Computed values

Compound & Space group & Method & Result & observed \\
\hline
CoF$_3$ & C222 & r2SCAN+U shifted to the HSE06 gap & n$_a$(589 nm) 1.69; refractive index at 589 nm for light polarized along b 1.70; n$_c$(589 nm) 1.65 & CoF3 (R-3c): refractive index = 1.703 (at 589 nm, in the basal plane), refractive index = 1.726 (at 589 nm, along c) \\
SnCuSbO$_6$ & P4$_2$nm & r2SCAN shifted to the HSE06 gap & ordinary index n$_o$ at 589 nm (E ⊥ c) 2.77; n$_c$(589 nm) 2.65 & - \\
Hf$_2$ON$_2$ & P1 & r2SCAN shifted to the HSE06 gap & refractive index for 589 nm light polarised at an angle of 52° to the a-axis 2.56; n(589 nm) at 33° from c 2.57; refractive index at 589 nm in a direction 33° from the b axis 2.60 & - \\
Rb$_7$EuFe$_6$O$_{34}$P$_8$ & P$\bar{1}$ & r2SCAN+U shifted to the HSE06 gap & refractive index at 589 nm in a direction 45° from the b axis 1.67; refractive index for 589 nm light polarised at an angle of 58° to the a-axis 1.68; refractive index for 589 nm light polarised at an angle of 37° to the a-axis 1.71 & - \\
BiTlOSe & P4/nmm & r2SCAN shifted to the HSE06 gap+SOC & ordinary index n$_o$ at 589 nm (E ⊥ c) 5.40; n$_c$(589 nm) 4.18 & - \\
AgBSe2 & C2/c & r2SCAN shifted to the HSE06 gap & refractive index at 589 nm for light polarized along b 3.10; n(589 nm) at 19° from c 3.18; refractive index for 589 nm light polarised at an angle of 51° to the a-axis 3.32 & - \\
Cr$_3$CsS$_3$ & P6$_3$/m & r2SCAN shifted to the HSE06 gap & ordinary index n$_o$ at 589 nm (E ⊥ c) 2.55; n$_c$(589 nm) 4.24 & - \\
PaKN$_2$ & R$\bar{3}$m & r2SCAN shifted to the HSE06 gap+SOC & ordinary index n$_o$ at 589 nm (E ⊥ c) 2.61; n$_c$(589 nm) 2.17 & - \\
Rb$_2$C$_3$O$_3$N$_3$H & Cmcm & r2SCAN shifted to the HSE06 gap & n$_a$(589 nm) 1.76; refractive index at 589 nm for light polarized along b 1.81; n$_c$(589 nm) 1.49 & - \\
Cd$_2$HgTe$_3$ & Cc & r2SCAN shifted to the HSE06 gap+SOC & n$_a$(589 nm) 3.07; refractive index at 589 nm for light polarized along b 3.21; n(589 nm, E ⊥ ab) 3.26 & - \\
SrAgTeBr & R-3m & r2SCAN+rVV10 shifted to the HSE06 gap & ordinary index n$_o$ at 589 nm (E ⊥ c) 2.55; n$_c$(589 nm) 2.47 & - \\
BaAgMgCl6 & C2 & r2SCAN+rVV10 shifted to the HSE06 gap & refractive index for 589 nm light polarised at an angle of 36° to the a-axis 1.62; n(589 nm) at 41° from c 1.95; refractive index at 589 nm for light polarized along b 2.17 & - \\
Rb2Nd2US6 & C2/m & r2SCAN+rVV10 shifted to the HSE06 gap & n(589 nm, E ⊥ ab) 2.00; refractive index for 589 nm light polarised at an angle of 12° to the a-axis 2.18; refractive index at 589 nm in a direction 12° from the b axis 2.18 & - \\
PaS$_2$Br$_2$ & C2/m & r2SCAN+rVV10 shifted to the HSE06 gap & n(589 nm) nearly ⊥ ab 2.11; refractive index for 589 nm light polarised at an angle of 10° to the a-axis 2.32; refractive index at 589 nm in a direction 8° from the b axis 3.71 & - \\
Ca6N3I2Br & P-3m1 & r2SCAN shifted to the HSE06 gap & ordinary index n$_o$ at 589 nm (E ⊥ c) 2.27; n$_c$(589 nm) 2.32 & - \\
CoLi$_5$F$_8$ & Cmmm & r2SCAN+U shifted to the HSE06 gap & n$_a$(589 nm) 1.47; refractive index at 589 nm for light polarized along b 1.47; n$_c$(589 nm) 1.49 & - \\